Computed values

## Zr$_9$Li$_{17}$N$_{17}$ (R3m, rhombohedral)
DFT (r2SCAN) results
volumetric mass density: 4.53 g/cm^3
E$_{compound}$ − E$_{competing}$ phases: 40 meV per atom
E$_{coh}$: 4.98 eV atom⁻¹
Fermi-level density of states: 0.05 per eV per atom

## NiAl3Si2O10 (Pnn2)
DFT (r2SCAN) results
maximum local moment m$_{max}$: 0.89 μ_B
magnetisation μ$_{0M}$: 0.07 T
min(E$_{non}$-FM) − E$_{FM}$: 4 meV per magnetic atom